With transition-state theory on optB88-vdW//r2SCAN+rVV10, we obtain for RuO4 adsorbed on a full inhibitor layer of butanoic acid (bound by nPrCOOH → C4H7O2* + ½ H2; 6.3 per nm²) on bare Ru(0001) surface (surface cell area 1.57 nm²) (remark: not checked against measurements; it binds more strongly between the inhibitors; the adsorbed precursor is ionized, so this holds only at about one per cell; with estimated vibrations) a Arrhenius activation energy of molecular desorption (250 °C) of 0.75 eV, a log10 of the rate constant of molecular desorption in s⁻¹ (150 °C) of 6.5, a log10 of the rate constant of molecular desorption in s⁻¹ (250 °C) of 8.2 and a log10 of the rate constant of molecular desorption in s⁻¹ (350 °C) of 9.3.
Calculations on (1,3-cyclohexadiene)(methylcyclopentadienyl)iridium adsorbed on a full inhibitor layer of (dimethylamino)trimethylsilane (bound by SiMe3(NMe2) + H* → SiC3H9* + C2H7N; 2.8 per nm²), less one molecule per cell, on amorphous SiO2 surface bearing 4.1 OH groups per nm² (surface cell area 1.45 nm²) with transition-state theory on ωB97M-V//r2SCAN+rVV10 (remark: not checked against measurements; one patch of a glass that a learned potential made; the slab has a lower form; with estimated vibrations) yield a Arrhenius activation energy of molecular desorption (250 °C) of 0.70 eV, a log10 of the rate constant of molecular desorption in s⁻¹ (150 °C) of 9.9, a log10 of the rate constant of molecular desorption in s⁻¹ (250 °C) of 11.5 and a log10 of the rate constant of molecular desorption in s⁻¹ (350 °C) of 12.6.
With transition-state theory on optB88-vdW//r2SCAN+rVV10, we obtain for HfCl4 adsorbed on a full inhibitor layer of (tert-butyl)(dimethylamino)dimethylsilane (bound by SiMe2(tBu)(NMe2) → SiC8H20N* + ½ H2; 2.0 per nm²), less one molecule per cell, on bare W(110) surface (surface cell area 1.48 nm²) (remark: not checked against measurements; with estimated vibrations) a Arrhenius activation energy of molecular desorption (250 °C) of 3.03 eV, a log10 of the rate constant of molecular desorption in s⁻¹ (150 °C) of -17.8, a log10 of the rate constant of molecular desorption in s⁻¹ (250 °C) of -10.9 and a log10 of the rate constant of molecular desorption in s⁻¹ (350 °C) of -6.2.
With transition-state theory on r2SCAN+rVV10, we obtain for HfCl4 adsorbed on a full inhibitor layer of butanethiol (bound by BuSH + OH* → C4H9S* + H2O; 3.8 per nm²), less one molecule per cell, on hydroxylated m-HfO2(-111) (2.3 terminal OH/nm², 2.3 bridging OH/nm²) (surface cell area 1.31 nm²) (remark: not checked against measurements; with estimated vibrations) a Arrhenius activation energy of molecular desorption (250 °C) of 1.96 eV, a log10 of the prefactor of molecular desorption in s⁻¹ (250 °C) of 18.4, a log10 of the rate constant of molecular desorption in s⁻¹ (150 °C) of -5.0, a log10 of the rate constant of molecular desorption in s⁻¹ (250 °C) of -0.5 and a log10 of the rate constant of molecular desorption in s⁻¹ (350 °C) of 2.6.
Calculations on RuO4 adsorbed on Cl(0.5 ML, fourfold hollow)/Cu(100) in a c(2×2) structure (surface cell area 1.01 nm²) with transition-state theory on optB88-vdW//r2SCAN+rVV10 (remark: not checked against measurements) yield a Arrhenius activation energy of molecular desorption (250 °C) of 0.26 eV, a log10 of the rate constant of molecular desorption in s⁻¹ (150 °C) of 11.7, a log10 of the rate constant of molecular desorption in s⁻¹ (250 °C) of 12.4, a log10 of the rate constant of molecular desorption in s⁻¹ (350 °C) of 12.7 and a log10 of the rate constant of molecular desorption in s⁻¹ (450 °C) of 13.0.
Calculations on MoO2Cl2 adsorbed on a full inhibitor layer of phenylphosphonic acid (bound by PhPO3H2 → PC6H6O3* + ½ H2; 2.0 per nm²) on bare Mo(110) (1.54 nm² cell) with transition-state theory on rev-vdW-DF2//r2SCAN+rVV10 (remark: not checked against measurements; with estimated vibrations) yield a Arrhenius activation energy of molecular desorption (400 °C) of 1.95 eV, a log10 of the rate constant of molecular desorption in s⁻¹ (250 °C) of -0.6, a log10 of the rate constant of molecular desorption in s⁻¹ (400 °C) of 3.6 and a log10 of the rate constant of molecular desorption in s⁻¹ (550 °C) of 6.2.
With transition-state theory on r2SCAN+rVV10, we obtain for tricarbonyl(trimethylenemethane)ruthenium adsorbed on a full inhibitor layer of ethanol (bound by EtOH + OH* → C2H5O* + H2O; 3.4 per nm²) on model native oxide of Mo: a-MoO3, 4.1 OH nm⁻² (surface cell area 1.46 nm²) (remark: not checked against measurements; one patch of a glass that a learned potential made; with estimated vibrations) a Arrhenius activation energy of molecular desorption (250 °C) of 0.60 eV, a log10 of the prefactor of molecular desorption in s⁻¹ (250 °C) of 17.6, a log10 of the rate constant of molecular desorption in s⁻¹ (150 °C) of 10.4, a log10 of the rate constant of molecular desorption in s⁻¹ (250 °C) of 11.8 and a log10 of the rate constant of molecular desorption in s⁻¹ (350 °C) of 12.7.
With transition-state theory on r2SCAN+rVV10, we obtain for MoCl5 adsorbed on a full inhibitor layer of 1-octanethiol (bound by OctSH → C8H17S* + ½ H2; 5.6 per nm²), less one molecule per cell, on pristine TiN(100) (surface cell area 1.78 nm²) (remark: not checked against measurements; the adsorbed precursor is ionized, so this holds only at about one per cell; the reference layer relaxed to a lower form; with estimated vibrations) a Arrhenius activation energy of molecular desorption (400 °C) of 0.85 eV, a log10 of the prefactor of molecular desorption in s⁻¹ (400 °C) of 16.8, a log10 of the rate constant of molecular desorption in s⁻¹ (250 °C) of 8.6, a log10 of the rate constant of molecular desorption in s⁻¹ (400 °C) of 10.5 and a log10 of the rate constant of molecular desorption in s⁻¹ (550 °C) of 11.6.
With transition-state theory on rev-vdW-DF2//r2SCAN+rVV10, we obtain for bis(cyclopentadienyl)ruthenium adsorbed on a-Al2O3 surface covered with fluorine at 7.2 atoms/nm² (surface cell area 1.11 nm²) (remark: not checked against measurements; one patch of a glass that a learned potential made; the slab has a lower form) a Arrhenius activation energy of molecular desorption (250 °C) of 0.78 eV, a log10 of the rate constant of molecular desorption in s⁻¹ (150 °C) of 7.3, a log10 of the rate constant of molecular desorption in s⁻¹ (250 °C) of 9.1, a log10 of the rate constant of molecular desorption in s⁻¹ (350 °C) of 10.3 and a log10 of the rate constant of molecular desorption in s⁻¹ (450 °C) of 11.1.
With transition-state theory on HSE06-D3(BJ)//r2SCAN+rVV10, we obtain for bis(cyclopentadienyl)ruthenium adsorbed on H-passivated Si(110) with a single H bonded to every outermost Si atom (surface cell area 1.25 nm²) (remark: not checked against measurements) a Arrhenius activation energy of molecular desorption (250 °C) of 0.42 eV, a log10 of the rate constant of molecular desorption in s⁻¹ (150 °C) of 11.1, a log10 of the rate constant of molecular desorption in s⁻¹ (250 °C) of 12.0, a log10 of the rate constant of molecular desorption in s⁻¹ (350 °C) of 12.7 and a log10 of the rate constant of molecular desorption in s⁻¹ (450 °C) of 13.1.
Calculations on ethanol adsorbed on clean distorted cubic-phase TaN(100) (surface cell area 1.54 nm²) with transition-state theory on r2SCAN+rVV10 (remark: not checked against measurements; a structure isn't fully relaxed; the ideal slab's distortion is peculiar to this cell) yield a Arrhenius activation energy of molecular desorption (250 °C) of 1.19 eV, a log10 of the prefactor of molecular desorption in s⁻¹ (250 °C) of 17.0, a log10 of the rate constant of molecular desorption in s⁻¹ (150 °C) of 2.7, a log10 of the rate constant of molecular desorption in s⁻¹ (250 °C) of 5.5, a log10 of the rate constant of molecular desorption in s⁻¹ (350 °C) of 7.3 and a log10 of the rate constant of molecular desorption in s⁻¹ (450 °C) of 8.6.
Calculations on tetrakis(dimethylamido)titanium adsorbed on disordered RuO2 adlayer on Ru(0001) with surface OH coverage of 3.8 per nm² (model of native RuOx on Ru) (surface cell area 1.57 nm²) with transition-state theory on optB88-vdW//r2SCAN+rVV10 (remark: not checked against measurements; includes a change of the surface's moments; includes a rearrangement of the surface; its electronic state is in doubt; one patch of a glass that a learned potential made) yield a Arrhenius activation energy of molecular desorption (250 °C) of 2.85 eV, a log10 of the rate constant of molecular desorption in s⁻¹ (150 °C) of -10.5, a log10 of the rate constant of molecular desorption in s⁻¹ (250 °C) of -4.0, a log10 of the rate constant of molecular desorption in s⁻¹ (350 °C) of 0.4 and a log10 of the rate constant of molecular desorption in s⁻¹ (450 °C) of 3.5.
Calculations on H2 adsorbed on amorphous WO3 with 4.1 OH per nm² (a model of tungsten's native oxide), carrying the product of O-H* + Ru(C6H6)(chd) → O-Ru(C6H6)(chd·H)* (surface cell area 1.46 nm²) with transition-state theory on ωB97M-V//r2SCAN+rVV10 (remark: not checked against measurements; one patch of a glass that a learned potential made) yield a Arrhenius activation energy of molecular desorption (250 °C) of 0.01 eV, a log10 of the rate constant of molecular desorption in s⁻¹ (150 °C) of 12.0, a log10 of the rate constant of molecular desorption in s⁻¹ (250 °C) of 12.0, a log10 of the rate constant of molecular desorption in s⁻¹ (350 °C) of 12.0 and a log10 of the rate constant of molecular desorption in s⁻¹ (450 °C) of 12.0.